Computed values

Within r2SCAN+rVV10, the reaction B-N + NH3 → B-NH2 + H-N of one molecule with one B-N bond in amorphous SiBCN (hydrogen content 8 at.%, cell composition Si₂₈B₂₄N₅₄C₈H₁₀) (at one 1.44 Å bond picked as typical, with the attacked B bonded to 2 N and 1 C, and the leaving N to 2 B and 1 Si at angles of 98° and 129° to the bond, at the transition state) (remark: the glass is a bond-switching model; the attacked bond doesn't fully break) is found to have a QTAIM charge of the attacked B center of 2.14 e, a Bader effective charge of the departing N atom of -2.13 e, a Bader charge on the N atom of the molecule of -1.47 e and a net Bader charge on the transferring H of 0.49 e.